When orthorhombic Fe2MoB4 (space group No. 71) (-1.5% [010] uniaxial strain) is calculated with DFT-LDA, the mean density of states in a window of roughly ±0.2 eV centred on EF is 0.609 states/eV per atom, the spin polarization near the Fermi level is -60.06 % and the largest atomic spin magnetic moment is 0.671 Bohr magnetons.

We ran DFT-LDA on cubic Tl4Pt (space group No. 229) (under an applied pressure of 4 GPa) and found that its mean density of states in a window of roughly ±0.2 eV centred on EF is 0.499 states/eV per atom.

We ran DFT-LDA on rhombohedral TiPbN2 (space group No. 166) (under an applied pressure of 2 GPa) and found that its mean density of states in a window of roughly ±0.2 eV centred on EF is 0.133 states/eV per atom.

We ran DFT (PBEsol) on NiAs-type TiAs and found that its mean density of states in a window of roughly ±0.2 eV centred on EF is 0.793 states/eV per atom and its Fermi velocity averaged over the Fermi surface is 3.045 10⁵ m/s.

We ran DFT (PBEsol) on monoclinic Ni4Co2FeMn (space group No. 12) (under uniaxial strain of -3.6% in the [001] direction, other dimensions fixed) and found that its mean density of states in a window of roughly ±0.2 eV centred on EF is 1.066 states/eV per atom, its spin polarization near the Fermi level is -5.11 %, its largest atomic spin magnetic moment is 2.696 Bohr magnetons, its E_strain is 17.77 meV/atom and its axial stress under uniaxial loading (tensile positive) is -16.11 GPa.

When orthorhombic SnCu2Ni (space group No. 59) is calculated with DFT (PBE), the mean density of states in a window of roughly ±0.2 eV centred on EF is 0.462 states/eV per atom.

When ReO3 (space group P6322) is calculated with RPBE, the mean density of states in a window of roughly ±0.2 eV centred on EF is 0.237 states/eV per atom.

We ran DFT-LDA on orthorhombic AlTiBi2O6 (space group No. 38) (+2% [010] uniaxial strain) and found that its mean density of states in a window of roughly ±0.2 eV centred on EF is 0.409 states/eV per atom and its largest atomic spin magnetic moment is 0.000 Bohr magnetons.

When Ti2NiCu (space group P21/m) (+0.75% uniaxial strain along [001]) is calculated with DFT-LDA, the mean density of states in a window of roughly ±0.2 eV centred on EF is 0.666 states/eV per atom, the E_strain is 0.425 meV/atom and the axial stress under uniaxial loading (tensile positive) is 1.338 GPa.

When monoclinic CuCo (space group No. 10) is calculated with vdW-DF-C09, the mean density of states in a window of roughly ±0.2 eV centred on EF is 0.899 states/eV per atom, the spin polarization near the Fermi level is -60.39 % and the largest atomic spin magnetic moment is 1.476 Bohr magnetons.

When hexagonal GaTi2 (space group No. 194) is calculated with DFT-LDA, the mean density of states in a window of roughly ±0.2 eV centred on EF is 1.117 states/eV per atom.

When Ta2MoVC4 (space group R-3m) (+1.5% biaxial strain in the (0001) plane) is calculated with revPBE, the mean density of states in a window of roughly ±0.2 eV centred on EF is 0.354 states/eV per atom.